LaLuCu2O2Se2 (P4mm, tetragonal), As on the Se site (site 2 of 2), 1 in 8 by optB88-vdW (remark: doubtful: it includes the strain energy of another functional's geometry) -> substitution energy 1.2 eV
Sc3Hf5N8 (R-3m, rhombohedral), neutral Hf-on-Sc antisite, 32-atom cell, from the pure elements by DFT (r2SCAN) (remark: doubtful) -> formation energy 0.9 eV
IrIn2 (110) (Fm-3m, cubic), 11.2 Å film by DFT (LDA) (remark: doubtful: it includes the strain energy of another functional's geometry) -> surface energy 1.2 J/m²
Sc2HfGa (110) (P4/mmm, tetragonal), 9.0 Å film by PBEsol+SOC -> density of states within about 0.2 eV of the Fermi level 1.240 states/eV per atom
Pd2AuCu2 (C2/m), (001) surface, 4.3 Å film by DFT (r2SCAN) -> density of states within about 0.2 eV of the Fermi level 0.489 states/eV per atom
Ga2Al3O8 (100) (C2/m, monoclinic), 4.5 Å film by DFT (r2SCAN) -> mean distance to the nearest neighbour 1.806 Å, distance between the film's outermost nuclei 2.839 Å, shortest distance between two atoms 1.770 Å
Na4MoN2O2 (P-1, triclinic), Cl on the O site (4-fold site), 1 in 8 by hybrid DFT (HSE06) -> lattice constant a 5.869 Å, lattice constant b 5.911 Å, lattice constant c 9.135 Å, mean distance from the doped site to its nearest neighbour 2.489 Å, change in volume per atom 4.275 %
La2PdGe2 (C2/m, monoclinic), neutral Pd-on-La antisite (8-fold site), 30-atom cell, from the pure elements by PET-MAD-S 1.6 (machine-learned potential) -> formation energy 1.9 eV
MoRuIrO6 (11-20) (P3m1, trigonal), 6.9 Å film by hybrid DFT (HSE06) (remark: doubtful) -> largest spin moment on one atom 1.671 μB
BaSr2Ca3 (P4/mmm), Mg substituting for Sr, 1 in 8 by DFT-PBEsol -> density of states within about 0.4 eV of the Fermi level 1.404 states/eV per atom
NbW2Mo (Immm), (010) surface, 9.0 Å film by DFT (r2SCAN) -> surface energy 3.1 J/m²
Na4OI2 (I4/mmm), (100) surface, 11.6 Å film by MS-PBEl -> calculated band gap 2.5 eV
MoCo2Pt (100) (I-4m2, tetragonal), 5.5 Å film by DFT (r2SCAN) -> mean distance to the nearest neighbour 2.587 Å, distance between the film's outermost nuclei 3.698 Å, shortest distance between two atoms 2.525 Å
IrRh4 (110) (I4/m, tetragonal), 12.7 Å film by hybrid DFT (HSE06) -> density of states within about 0.2 eV of the Fermi level 1.004 states/eV per atom
Sr2Rh4CuSb3 (P-4m2, tetragonal), neutral Rh vacancy (site 3 of 3), 30-atom cell by DFT (r2SCAN) -> mean outward shift of the defect site's first shell of neighbours -0.135 Å, largest shift of a host atom 0.246 Å
HfZrTi2S8, Sn on the Ti site in a sheet, 1 in 6 by DFT-PBEsol -> electron affinity 5.8 eV
CsBeBr3 (R3m, rhombohedral), Se on the Br site, 1 in 27 by DFT (r2SCAN) -> substitution energy 2.5 eV
Hf5Mn4Ga (P4/mmm) by BLYP -> calculated band gap 0.0 eV
CrGaSe3 (P21/m, monoclinic), nanosheet, 1 layer by HISS -> net magnetic moment 0.6 μB per atom
TaMoS4 (P-6m2), Cl substituting for S (next to 3 Mo), 1 in 16 by optB88-vdW -> substitution energy 0.7 eV
IrInO4 (P21/c, monoclinic), Cl on the O site (next to 2 In and 1 Ir), 1 in 16 by DFT (r2SCAN) -> lattice constant a 5.802 Å, lattice constant b 4.751 Å, lattice constant c 5.579 Å, mean distance from the doped site to its 3 nearest neighbours 2.352 Å, change in volume per atom 3.479 %
Rb2KRhCl6 (P-3m1, trigonal), S on the Cl site, 1 in 18 by hybrid DFT (HSE06) -> calculated widest gap near the Fermi level 1.706 eV, calculated gap between filled and empty levels 1.706 eV, net spin moment of the cell 1 μB, largest spin moment on one atom 0.520 μB
In2Sb4Se4Te5, Ti on the Sb site (site 2 of 4) in a sheet, 1 in 8 by hybrid DFT (HSE06) (remark: doubtful) -> work function 4.4 eV
Fe2Pt3Ni (110) (P4/mmm, tetragonal), 5.7 Å film by HSEsol (remark: doubtful: the run may have ended in a false, metastable or unconverged electronic or spin state) -> work function 4.8 eV
ordered AlAs0.5Sb0.5 (P3m1, trigonal) by DFT (LDA) (remark: doubtful: it includes the strain energy of another functional's geometry) -> formation energy -0.3 eV per atom
Pd2P (Fm-3m), (311) surface, 8.5 Å film by vdW-DF3-opt2 -> density of states within about 0.2 eV of the Fermi level 0.675 states/eV per atom
CaIr4Si2 (P42/mnm) by PET-OMat-S (machine-learned potential) (remark: without LO-TO splitting) -> highest zone-center phonon frequency 379 cm⁻¹
LaUAs2 (P4/mmm) by MS-PBEl -> net magnetic moment 0.6 μB per atom
TiRu2Si (Fm-3m) by optB88-vdW -> density of states within about 0.2 eV of the Fermi level 0.025 states/eV per atom
hcp Al (P63/mmc), Li substituting for Al, 1 in 36 by DFT (r2SCAN) -> substitution energy -0.3 eV
MoRh (110) (P4/mmm, tetragonal), 9.6 Å film by DFT-PBEsol -> work function 4.6 eV
Sc6SiSe3S2 (010) (C2/m, monoclinic), 11.2 Å film by DFT-PBEsol -> surface energy 1.1 J/m²